First-principles data

r²SCAN predicts that HfBaP2 [I-42d, no. 122] has a mean atomic volume of 30.1 Å³ per atom.
r2SCAN+rVV10 gives AlBe2Ir [Fm-3m, no. 225] a modulus of rigidity of 48 GPa and a tensile modulus of 132 GPa.
r²SCAN predicts that the (130) surface of Y4O3N2 [Cmcm] has a surface energy per unit area of 1.17 J m⁻².
r²SCAN predicts that the (021) face of Ir2Ru3V [Cmcm, no. 63] has a surface energy per unit area of 3.12 J m⁻².
r2SCAN, against HSE06's band edges gives N_O in CaSO3 [P-3, no. 147] an energy depth of the deepest N-related level of 1.01 eV and an acceptor level position above Ev of 1.01 eV.
r²SCAN gives the (031) face of Sn2InCuPt2Ti3 [Imm2, no. 44] a surface energy per unit area of 1.58 J m⁻².
r²SCAN predicts that Pt2RhAs4P2 [Pbca, no. 61] (slab: large) (remark: −0.41 eV and −0.46 eV on other faces) has an E_ads(S) from r2SCAN of 0.03 eV.
r²SCAN gives YSbO3 [P21/c] a mass density of 5.12 g cm⁻³, a decomposition energy ΔEd (compound minus competing phases) of 67 meV atom⁻¹ and a cohesive energy (E_coh) of 5.69 eV/atom.
r2SCAN+rVV10 gives Ge2WN4 [P6_3/mmc, no. 194] a magnetization M of 0.00 μB per atom.
the study of adsorption in BEEF-vdW (on RPBE's structures) gives the (111) face of half-Heusler PtMgSb (slab: large) a BEEF-vdW error estimate for E_ads(Cl) of 0.19 eV.
r²SCAN gives the (001) face of AlTi2Hf [Cmcm, no. 63] a WF of 4.40 eV.
r2SCAN, without spin-orbit coupling, over all directions gives SiC [Pbca, no. 61] an effective mass of electrons of 0.40 m₀. In experiments on SiC (α, wurtzite, P63mc), the electron mass is 0.6 m_e.
r²SCAN gives LiBaYTe3 [Cmcm] a magnetization M of 0.00 μB per atom.
r2SCAN+rVV10 predicts that Zr4HfSc7Ca4AsS23 [P1, no. 1] has a modulus of rigidity of 34 GPa and a tensile modulus of 83 GPa.
r2SCAN+rVV10 gives NbMo2O6 [P42/mnm] a largest site-resolved magnetic moment of 0.92 μ_B, a volume magnetization μ0M of 0.00 T, a magnitude of the spin polarization at the Fermi level of 0.00 % and an E(lowest non-FM order) − E(FM) of -78 meV per magnetic atom.
r²SCAN predicts that Co3Ir [R-3m] has a formation energy of 0.05 eV/atom.
r2SCAN+D4 gives SiTeSe [P2_1/c, no. 14] a computed band gap of 1.99 eV.
r2SCAN+rVV10 gives AgTa3V2O13 [P1] a mass density of 5.79 g cm⁻³, a decomposition energy ΔEd (compound minus competing phases) of 15 meV atom⁻¹ and a cohesive energy (E_coh) of 6.63 eV/atom.
r²SCAN predicts that Al4Ga3Sb7 [Imm2, no. 44] has a modulus of rigidity of 34 GPa and a tensile modulus of 84 GPa.
HSEsol predicts that CdLi2GeO4 [P2_1, no. 4] has a computed minimum direct energy gap of 4.08 eV, a mass density of 4.70 g cm⁻³ and a decomposition energy ΔEd (compound minus competing phases) of 31 meV atom⁻¹.
r2SCANh predicts that Cu16Mg8RuSi7Se24S8 [Cm] has a computed band gap of 1.30 eV.
HSE06 predicts that Na4(BH4)3Br [I-42m] has a computed band gap of 7.28 eV.
r²SCAN gives Ga2Fe2SmLa3O12 [R32, no. 155] a mean atomic volume of 11.8 Å³ per atom.
r²SCAN predicts that RuCoTe4 [P2_1/c, no. 14] (without spin polarization) has a mass density of 8.59 g cm⁻³, a cohesive energy (E_coh) of 3.56 eV/atom and a total DOS at the Fermi energy of 0.648 per eV per atom.